First-principles data

Calculations on the aqueous cleavage of the Si-O bond of SiF3-OSi(OH)3 (a cluster model of SiO2) by HF2⁻ with NH4⁺ (3 further explicit waters, etchant at 1 mol/L, its parts already together, associative path) with PBE0-D3(BJ)/SMD//B3LYP-D4 (remark: this method missed its lab check) yield a largest free energy barrier at 25 °C measured from the reactants or any preceding minimum of 27.7 kJ/mol and a per-bond log10 TST rate (rate in s⁻¹) for 1 M preassociated etchant at T = 25 °C of 7.9.
Calculations on the two-HF pathway for Si–O cleavage in the Si(OH)2F-OSiH3 model of SiO2 in aqueous solution (extra explicit H2O: 3, etchant: 1 mol/L, preassociated, mechanism: associative) with ωB97M-V/SMD//B3LYP-D4 (remark: this method missed its lab check) yield a largest free energy barrier at 25 °C measured from the reactants or any preceding minimum of 46.9 kJ/mol and a per-bond log10 TST rate (rate in s⁻¹) for 1 M preassociated etchant at T = 25 °C of 4.6.
Calculations on the aqueous cleavage of the Si-O bond of Si(OH)3-OB(OH)2 (a cluster model of borosilicate glass) by acid hydrolysis with H3O⁺ (3 further explicit waters, etchant at 1 mol/L, associative path) with ωB97M-V/C-PCM//B3LYP-D4 (remark: this method missed its lab check; probably too high, as the hydronium must stay beside the bond) yield a largest free energy barrier at 25 °C measured from the reactants or any preceding minimum of 83.2 kJ/mol and a common logarithm of the transition-state theory (TST) rate per bond per second in 1 molar etchant at 25 °C of -1.8.
With LC-ωPBE-D3(BJ)/SMD//B3LYP-D4, we obtain for the aqueous oxidation of the Si-Si bond of Si(OH)3-SiH3 (a cluster model of silicon) by H2O2 (6 further explicit waters, etchant at 1 mol/L, multistep oxidation) (remark: this method missed its lab check) a largest free energy barrier at 25 °C measured from the reactants or any preceding minimum of 115.2 kJ/mol and a common logarithm of the transition-state theory (TST) rate per bond per second in 1 molar etchant at 25 °C of -7.4.
With ωB97M-V/C-PCM//B3LYP-D4, we obtain for NH4⁺-assisted cleavage by F⁻ of the Si–O bond in a Si(OSiH3)3-OH cluster representing SiO2 in water (extra explicit H2O: 3, etchant: 1 mol/L, preassociated, mechanism: associative) (remark: this method missed its lab check) a largest free energy barrier at 25 °C measured from the reactants or any preceding minimum of 62.1 kJ/mol and a per-bond log10 TST rate (rate in s⁻¹) for 1 M preassociated etchant at T = 25 °C of 1.9.
With ωB97M-V/SMD//B3LYP-D4, we obtain for the aqueous cleavage of the Si-O bond of Si(OH)3-OSiF3 (a cluster model of SiO2) by H3PO4 (3 further explicit waters, etchant at 1 mol/L, associative path) (remark: this method missed its lab check) a largest free energy barrier at 25 °C measured from the reactants or any preceding minimum of 71.1 kJ/mol, a common logarithm of the transition-state theory (TST) rate per bond per second in 1 molar etchant at 25 °C of 0.3 and a log10 of the dilute-limit bimolecular TST rate constant per bond in M⁻¹ s⁻¹ at 25 °C of 0.3.
With PBE0-D3(BJ)/SMD//B3LYP-D4, we obtain for the aqueous Si(OH)2-Si + H2O reaction (Si–Si cleavage, (100)-like edge of the H-capped Si10 cage) (3 additional explicit water molecules, pure water, direct pathway without an adduct) (remark: this method missed its lab check) a largest free energy barrier at 25 °C measured from the reactants or any preceding minimum of 64.2 kJ/mol and a log10 of the per-bond transition state theory rate in s⁻¹ at 25 °C in pure H2O of 1.5.
Calculations on Si-Si bond cleavage in SiH2(OH)-Si(OH)3 (a cluster model of silicon) by HF2⁻ in aqueous solution (associative pathway, 3 additional explicit waters, etchant concentration 1 mol/L) with PBE0-D3(BJ)/SMD//B3LYP-D4 (remark: this method missed its lab check; B3LYP-D4 and ωB97M-V disagree, so the saddle may be misplaced) yield a largest free energy barrier at 25 °C measured from the reactants or any preceding minimum of 99.0 kJ/mol and a common logarithm of the transition-state theory (TST) rate per bond per second in 1 molar etchant at 25 °C of -4.5.
Calculations on the aqueous cleavage of the Si-N bond of Si(NHSiH3)(OSiH3)(OH)-NHSiH3 (a cluster model of silicon oxynitride) by water (3 further explicit waters, in pure water, an alternative to the lowest path found, associative path) with PBE0-D3(BJ)/SMD//B3LYP-D4 (remark: this method missed its lab check; ωB97M-V's Si-N barriers are far below those from measured etch rates) yield a largest free energy barrier at 25 °C measured from the reactants or any preceding minimum of 81.1 kJ/mol.
Calculations on the breaking of the Mo-O bond in a cluster model of MoO3, MoO2(OH)-OMoO2OH, on reaction with NH3 in the aqueous phase (3 additional explicit water molecules, 1 M etchant, pathway in which the metal first binds the incoming group) with ωB97M-V/SMD//B3LYP-D4 (remark: this method missed its lab check; the metal has fewer neighbors than in many solids, so may react far more easily than its film; the metal may hold too few waters; ωB97M-V's barriers on metals are below measured ones; forms with a further bridge, which can be much lower, were left out) yield a largest free energy barrier at 25 °C measured from the reactants or any preceding minimum of 66.7 kJ/mol and a common logarithm of the transition-state theory (TST) rate per bond per second in 1 molar etchant at 25 °C of 1.1.
Calculations on OH⁻-induced silicon–oxygen bond cleavage in SiF3–OB(OH)3⁻ (a molecular model of borosilicate glass) in aqueous medium (3 additional explicit water molecules, 1 M etchant, associative mechanism, second alternative to the lowest pathway found) with PBE0-D3(BJ)/SMD//B3LYP-D4 (remark: this method missed its lab check; continuum solvation is poor at so high a charge) yield a largest free energy barrier at 25 °C measured from the reactants or any preceding minimum of 59.4 kJ/mol.
With DLPNO-CCSD(T)/CBS//B3LYP-D4 plus ωB97M-V/SMD solvation, we obtain for the breaking of the Si-O bond in a cluster model of SiO2, Si(OSiH3)F2-OSiH3, on reaction with HCl in the aqueous phase (extra explicit H2O: 3, etchant: 1 mol/L, preassociated, mechanism: associative) (remark: this method missed its lab check) a largest free energy barrier at 25 °C measured from the reactants or any preceding minimum of 102.5 kJ/mol and a per-bond log10 TST rate (rate in s⁻¹) for 1 M preassociated etchant at T = 25 °C of -5.2.
Calculations on the attack of OH⁻ on Si(OH)3-OSn(OH)3 (a cluster representing tin silicate) that breaks the Si–O bond in water (1 M etchant, 3 more waters treated explicitly, associative channel, distinct from the lowest-lying path found) with ωB97M-V/SMD//B3LYP-D4 (remark: this method missed its lab check; the metal has fewer neighbors than in many solids, so may react far more easily than its film; the metal may hold too few waters; forms with a further bridge, which can be much lower, were left out) yield a largest free energy barrier at 25 °C measured from the reactants or any preceding minimum of 104.5 kJ/mol.
Calculations on the aqueous cleavage of the Ta-N bond of TaO(OH)2-NHTaO(OH)2 (a cluster model of the oxidised surface of a nitride of Ta) by HF with H3O⁺ (3 further explicit waters, etchant at 1 mol/L, its parts already together, a path on which the metal first binds the new group) with LC-ωPBE-D3(BJ)/SMD//B3LYP-D4 (remark: this method missed its lab check; the metal has fewer neighbors than in many solids, so may react far more easily than its film; the metal may hold too few waters; ωB97M-V's barriers on metals are below measured ones; forms with a further bridge, which can be much lower, were left out) yield a largest free energy barrier at 25 °C measured from the reactants or any preceding minimum of 57.8 kJ/mol and a per-bond log10 TST rate (rate in s⁻¹) for 1 M preassociated etchant at T = 25 °C of 2.7.
With LC-ωPBE-D3(BJ)/SMD//B3LYP-D4, we obtain for the aqueous cleavage of the Si-O bond of Si(OH)3-OSiH3 (a cluster model of SiO2) by HF with acetic acid (3 further explicit waters, etchant at 1 mol/L, its parts already together, an alternative to the lowest path found, associative path) (remark: this method missed its lab check) a largest free energy barrier at 25 °C measured from the reactants or any preceding minimum of 49.0 kJ/mol.
Calculations on aqueous-phase Si–O bond scission by HF + H3O⁺ in the SiO2 model cluster Si(OH)2F-OSiH3 (extra explicit H2O: 3, etchant: 1 mol/L, preassociated, mechanism: associative) with ωB97M-V/C-PCM//B3LYP-D4 (remark: this method missed its lab check) yield a largest free energy barrier at 25 °C measured from the reactants or any preceding minimum of 68.8 kJ/mol and a per-bond log10 TST rate (rate in s⁻¹) for 1 M preassociated etchant at T = 25 °C of 0.7.